First-principles data

crystal & symmetry & system & method & result \\
\hline
AsCaNi & No. 62 & - & DFT (r2SCAN) & G-modulus 53 GPa; elastic modulus (E) 133 GPa \\
Cd6HgTe7 & No. 146 & (11-23) surface plane & r2SCAN+rVV10 & surface energy σ 0.41 J/m² \\
AsGePd & No. 198 & - & DFT (r2SCAN) & formation energy per atom -0.18 eV atom⁻¹ \\
RbThSnP3 & Cmcm & - & r2SCAN+rVV10 & net magnetic moment μ 0.00 μ_B/atom \\
Ca2NiCuAs2 & P-6m2 & - & hybrid DFT (HSE06) & formation energy per atom -0.89 eV atom⁻¹ \\
Ti3Mo2Tc2 & R-3m & (21-37) surface & DFT (r2SCAN) & workfunction 3.87 eV \\
Ba2CdZrO5 & Ima2 & - & DFT (r2SCAN) & net magnetic moment μ 0.00 μ_B/atom \\
AsP3Si2Ta & No. 62 & - & DFT (r2SCAN) & ρ_calc 4.72 g/cm^3; formation energy with respect to competing phases 111 meV/atom; energy of cohesion 4.63 eV atom⁻¹; electronic DOS g(EF) 0.16 per eV per atom \\